Computed values

crystal  symmetry  system  functional  remark  result
MnCr2O8  P-3  spins 120° spiral  HSE06  -  largest on-site spin moment 2.854 μB; energy relative to the solution from a ferromagnetic initial guess 6.417 meV per Mn atom
NiCo2MnHf8  C222  -  PBE  -  largest on-site spin moment 0.000 μB
MoNbF6  Fm-3m  -  HSE12s  -  largest on-site spin moment 2.575 μB
HoLiO2  R-3m  -  PBEsol+SOC  -  largest on-site spin moment 3.719 μB; maximum on-site orbital magnetic moment (absolute value) 3.119 μB
Sc2RuAlO6  R-3  -  HSE06  -  largest on-site spin moment 0.885 μB
Pt2Fe3  I4/mmm  -  PBEsol  -  largest on-site spin moment 2.690 μB; MAE per atom (> 0 for easy axis) -0.439 meV atom⁻¹; volumetric magnetocrystalline anisotropy Kmc (positive for easy axis, negative for easy plane) -5.477 MJ/m³; orbital moment m_orb of the most strongly magnetic element 0.042 μB
FeInNa2O4  P2/m  -  r2SCAN  -  largest on-site spin moment 4.104 μB
FeLa2LiO6  R-3  +0.75% [0001] uniaxial strain  LDA+U  not the ground state  largest on-site spin moment 2.523 μB; strain energy per atom 0.435 meV atom⁻¹; applied uniaxial stress (σ > 0 for tension) 1.739 GPa